First-principles data

With HSE06, we obtain for H in an interstitial position adjacent to F replacing O in bixbyite Y<sub>2</sub>O<sub>3</sub> (charge -1, spin 1/2, about C1 symmetry, nucleus: O with 4 Y at 2.22 to 2.30 Å, 4.05 Å from the atom with the most spin) a ¹⁷O principal hyperfine coupling constant (smallest in magnitude) of -11.2 MHz, a ¹⁷O HFC principal value A<sub>ii</sub> (second largest in magnitude) of -11.6 MHz, an oxygen-17 hyperfine interaction tensor eigenvalue farthest from zero of -21.8 MHz and a core contribution to the ¹⁷O Fermi contact term of 2.17 MHz. Calculations on gaseous BH2(OMe) (name: methoxyborane) with binary-encounter-Bethe (BEB) theory on G0W0 levels//ωB97X-D3(BJ) (remark: this method missed its lab check) yield a maximum total electron-impact ionization cross section of 7.11 Å². With PBEsol on rescaled r2SCAN geometries, we obtain for a freestanding 0.78 nm thick membrane with (10-11) surface orientation, made of NbSi<sub>2</sub> (#180) (20 atomic layers, symmetric Si termination, as-cut d<sub>12</sub> = 0.67 Å to the subsurface Si layer, T = 300 K, I ∥ [11-2-3]) (remark: not checked against measurements; partly reconstructed from the ideal cut) a ballistic Landauer conductance per width of 1.86 G₀/nm, a G<sub>ballistic</sub>/A of 0.185 ×10¹⁵ S/m², a ratio of ballistic conductance per cross-sectional area to that of the bulk of 0.490 and a bulk-normalized conductivity (CRTA, same τ as bulk) of 0.215. With ωB97M-V/SMD//B3LYP-D4, we obtain for the second intermediate in the aqueous cleavage of the Si-Si bond of SiH(NH2)2-SiH3 (a cluster model of silicon-rich nitride) by F⁻ (3 further explicit waters, etchant at 1 mol/L, associative path; at this point: with the bond broken and a new group on the center) a q<sub>IAO</sub>(central Si) of 1.64 e, a partial charge on the leaving silicon from intrinsic atomic orbital analysis of -0.32 e and a WBI(Si–F, new bond) of 0.60. Calculations on gaseous BMe2(SiMe3) (name: dimethyl(trimethylsilyl)borane) with G0W0@ωB97X-D3(BJ)//ωB97X-D3(BJ) yield an electron binding energy of occupied level 7, numbered downward from the highest with degenerate levels taken together of 14.7 eV, an electron binding energy of occupied level 8, numbered downward from the highest with degenerate levels taken together of 14.8 eV and an electron binding energy of occupied level 9, numbered downward from the highest with degenerate levels taken together of 16.2 eV. With r2SCAN+rVV10, we obtain for a free-standing (001) film of 6 cation layers cut from monoclinic (P21/c) Hf0.5Zr0.5O2 (Hf and Zr in alternate planes, 2×1 cell, bare, doped with 2 Y for Hf and 1 O vacancy per 53 Å² cell, dopants in the outermost cation layer at the face with the lower vacuum level before doping) (remark: not checked against measurements) a mean doping-induced bond-vector change in cation layer 1 from the face with the higher pre-doping vacuum level of 0.02 Å, a mean doping-induced bond-vector change in cation layer 2 from the face with the higher pre-doping vacuum level of 0.02 Å, a mean doping-induced bond-vector change in cation layer 3 from the face with the higher pre-doping vacuum level of 0.03 Å, a mean doping-induced bond-vector change in cation layer 4 from the face with the higher pre-doping vacuum level of 0.07 Å, a mean doping-induced bond-vector change in cation layer 5 from the face with the higher pre-doping vacuum level of 0.17 Å and a mean doping-induced bond-vector change in cation layer 6 from the face with the higher pre-doping vacuum level of 0.67 Å. With r2SCAN, we obtain for an O atom (bonded to 2 In and 1 Ga at 1.76 to 2.16 Å) in amorphous In-Ga oxide (In:Ga = 2:1) (defect-free, quenched sample 7) (remark: such values missed their lab check; a learned potential made the glass; the sign means little, as η is near 1) a ¹⁷O quadrupole coupling constant (C_Q) of 5.62 MHz and an electric field gradient asymmetry parameter of 0.91. With r2SCAN+rVV10, we obtain for a gain peak (mostly the bend of NH bonded to two Si; the lower in wavenumber of 2 such) in the infrared difference spectrum (after less before, reacting groups only, field normal to the surface, 20 cm-1 line width) of the step Ru(chd)(CO)3 → Ru(chd)(CO)2* + CO (chd = 1,3-cyclohexadiene) on β-Si<sub>3</sub>N<sub>4</sub>(0001) with surface densities of 6.0 nm⁻² for NH<sub>2</sub> and 6.0 nm⁻² for NH (computational cell 1.5 nm² in area) (remark: such values missed their lab check in r2SCAN+rVV10; the product may have lower forms) a harmonic vibrational wavenumber ν̃ of 1153 1/cm.